Simulation summary

With GGA-PBE, we obtain for B at the C position (B_C) (site 1 of 2) in Ta2HfC3 [Immm, orthorhombic] (-1.5% (001) biaxial strain ({110} of the parent cubic lattice), 1 out of 15 replaced) a density of states within about 0.4 eV of the Fermi energy of 0.261 states/eV per atom. With HSE, we obtain for the (11-20) surface of InAlN2 [P3m1] (5.0 Å film) a computed direct band gap of 1.716 eV. Experimentally, Al0.5In0.5N (alloy, wurtzite, P63mc) has an optical gap of 2.56 eV (film, sputtered on sapphire, degenerate n-type 10^20-10^21 cm-3, Burstein-Moss shifted).